Computed values

With DFT (r2SCAN), we obtain for MgCd2ZnSb4 (Pc) (temperature: 300) a lattice thermal conductivity along c at 300 K by the Boltzmann equation in r2SCAN of 1.27 W/(m K).
With DFT (r2SCAN), we obtain for Li2MgTa2Nb2O8 (P2/m) (temperature: 300, grain: 20) a lattice thermal conductivity along c at 300 K by the Boltzmann equation in r2SCAN of 5.23 W/(m K).
With DFT (r2SCAN), we obtain for BeSiP2 (#33) (temperature: 300) a lattice thermal conductivity along c at 300 K by the Boltzmann equation in r2SCAN of 98.99 W/(m K).
With DFT (r2SCAN), we obtain for CuBe18BSe20 (#111) (temperature: 300) a lattice thermal conductivity along c at 300 K by the Boltzmann equation in r2SCAN of 25.35 W/(m K) and a rise in the lattice thermal conductivity in r2SCAN at 300 K with one isotope of each element of 36.0 %.
Calculations on BIBO (BiB3O6) (temperature: 300) with DFT (r2SCAN) yield a lattice thermal conductivity along c at 300 K by the Boltzmann equation in r2SCAN of 3.30 W/(m K).
With DFT (r2SCAN), we obtain for Ga3Rh5O12 (#146) (temperature: 300) a lattice thermal conductivity along c at 300 K by the Boltzmann equation in r2SCAN of 23.77 W/(m K).
Calculations on GaAl2N3 (P63mc) (temperature: 300) with DFT (r2SCAN) yield a lattice thermal conductivity along c at 300 K by the Boltzmann equation in r2SCAN of 96.59 W/(m K).
Calculations on PtSnS4 (P-3m1) (temperature: 300) with r²SCAN+rVV10 yield a lattice thermal conductivity along c at 300 K by the Boltzmann equation in r2SCAN of 1.38 W/(m K).
With r²SCAN+rVV10, we obtain for Te2Se (#5) (temperature: 300) a lattice thermal conductivity along c at 300 K by the Boltzmann equation in r2SCAN of 2.85 W/(m K).
Calculations on InAlO3 (#194) (temperature: 300) with DFT (r2SCAN) yield a lattice thermal conductivity along c at 300 K by the Boltzmann equation in r2SCAN of 26.32 W/(m K).
With DFT (r2SCAN), we obtain for Cs2Sr2SbAsO6 (#4) (temperature: 300) a lattice thermal conductivity along c at 300 K by the Boltzmann equation in r2SCAN of 0.54 W/(m K).
With DFT (r2SCAN), we obtain for CdAl2SnSb4 (#82) (temperature: 300) a lattice thermal conductivity along c at 300 K by the Boltzmann equation in r2SCAN of 10.05 W/(m K).
Calculations on BeSiN2 (Pmc21) (temperature: 300, grain: 20) with DFT (r2SCAN) yield a lattice thermal conductivity along c at 300 K by the Boltzmann equation in r2SCAN of 168.88 W/(m K).
With DFT (r2SCAN), we obtain for BePt4S5 (P-4m2) (temperature: 300) a lattice thermal conductivity along c at 300 K by the Boltzmann equation in r2SCAN of 15.52 W/(m K).
With DFT (r2SCAN), we obtain for antiperovskite Li3HTe (temperature: 300) a lattice thermal conductivity along c at 300 K by the Boltzmann equation in r2SCAN of 2.16 W/(m K).
Calculations on AlSCl (P213) (temperature: 300) with DFT (r2SCAN) yield a lattice thermal conductivity along c at 300 K by the Boltzmann equation in r2SCAN of 0.54 W/(m K).
With r²SCAN+rVV10, we obtain for GeSiTe3 (#147) (temperature: 300) a lattice thermal conductivity along c at 300 K by the Boltzmann equation in r2SCAN of 0.69 W/(m K).
Calculations on Cs4ZnBeSn2Te8 (#9) (temperature: 300) with r²SCAN+rVV10 yield a lattice thermal conductivity along c at 300 K by the Boltzmann equation in r2SCAN of 0.19 W/(m K).
Calculations on AgCuMgGeTe4 (I-4) (temperature: 300) with r²SCAN+rVV10 yield a lattice thermal conductivity along c at 300 K by the Boltzmann equation in r2SCAN of 2.29 W/(m K).
Calculations on TlInSe2 (#160) (temperature: 300) with DFT (r2SCAN) yield a lattice thermal conductivity along c at 300 K by the Boltzmann equation in r2SCAN of 0.70 W/(m K).
With DFT (r2SCAN), we obtain for Be2PN3 (#44) (temperature: 300) a lattice thermal conductivity along c at 300 K by the Boltzmann equation in r2SCAN of 139.35 W/(m K).
Calculations on chalcopyrite GaAlP2 (temperature: 300) with DFT (r2SCAN) yield a lattice thermal conductivity along c at 300 K by the Boltzmann equation in r2SCAN of 46.64 W/(m K) and a rise in the lattice thermal conductivity in r2SCAN at 300 K with one isotope of each element of 1.9 %.
With DFT (r2SCAN), we obtain for AgGaTeS (#33) (temperature: 300) a lattice thermal conductivity along c at 300 K by the Boltzmann equation in r2SCAN of 0.88 W/(m K).
With DFT (r2SCAN), we obtain for ZnRh2O4 spinel (temperature: 300) a lattice thermal conductivity along c at 300 K by the Boltzmann equation in r2SCAN of 52.51 W/(m K).
With DFT (r2SCAN), we obtain for spinel MgCo2O4 (temperature: 300, grain: 2000) a lattice thermal conductivity along c at 300 K by the Boltzmann equation in r2SCAN of 64.19 W/(m K).
Calculations on ZrAuGa (#216) (temperature: 300) with DFT (r2SCAN) yield a lattice thermal conductivity along c at 300 K by the Boltzmann equation in r2SCAN of 15.56 W/(m K).
With DFT (r2SCAN), we obtain for Cs2AgIn3Te6 (#15) (temperature: 300) a lattice thermal conductivity along c at 300 K by the Boltzmann equation in r2SCAN of 0.19 W/(m K).
Calculations on Zn2AuGaTe4 (#121) (temperature: 300) with r²SCAN+rVV10 yield a lattice thermal conductivity along c at 300 K by the Boltzmann equation in r2SCAN of 1.37 W/(m K).
Calculations on In6WO12 (#148) (temperature: 300) with DFT (r2SCAN) yield a lattice thermal conductivity along c at 300 K by the Boltzmann equation in r2SCAN of 4.01 W/(m K).
With r²SCAN+rVV10, we obtain for MgHfSe2 (#194) (temperature: 300) a lattice thermal conductivity along c at 300 K by the Boltzmann equation in r2SCAN of 10.57 W/(m K).
With DFT (r2SCAN), we obtain for garnet-type La3Sc2Ga3O12 (temperature: 300) a lattice thermal conductivity along c at 300 K by the Boltzmann equation in r2SCAN of 6.78 W/(m K).
Calculations on chalcopyrite CdGeAs2 (temperature: 300, grain: 50) with DFT (r2SCAN) yield a lattice thermal conductivity along c at 300 K by the Boltzmann equation in r2SCAN of 7.42 W/(m K) and a share of the lattice thermal conductivity in r2SCAN at 300 K that is left in grains of 50 nm of 31 %. Experiment gives it a thermal conductivity of 4.8 W/(m K) (chalcopyrite, 300 K).